DFT results

Crystal & Symmetry & Method & Rigidity modulus [GPa] & Modulus of elasticity in tension [GPa] \\
\hline
Y$_3$BiS$_6$ & Ia-3, no. 206 & r2SCAN & 26 & 68 \\
CuGa5O8 & F-43m & r2SCAN & 65 & 174 \\
Y3Hf2N5 & C2/m & r2SCAN & 156 & 375 \\
CsTmCdTe$_3$ & Cmcm, no. 63 & r2SCAN+rVV10 & 15 & 37 \\
D019 MoRh$_3$ & P6$_3$/mmc, no. 194 & r2SCAN & 142 & 367 \\
Ti$_6$In$_2$Al$_2$N$_3$ & R-3m, no. 166 & r2SCAN & 97 & 238 \\
Ba$_3$Y$_2$Ge$_3$O$_{12}$ & Ia-3d, no. 230 & r2SCAN & 52 & 134 \\
ordered Sc$_2$Te$_{0.5}$S$_{2.5}$ & C2, no. 5 & r2SCAN & 35 & 91 \\
Li$_4$MoO$_5$ & C2/c, no. 15 & r2SCAN+U & 42 & 106 \\
Rb4Nb9O16 & Fmm2 & r2SCAN & 65 & 167 \\
Hf4BN3 & Pm-3m & r2SCAN & 179 & 433 \\
GaReO$_5$ & P2$_1$2$_1$2$_1$, no. 19 & r2SCAN & 9 & 19 \\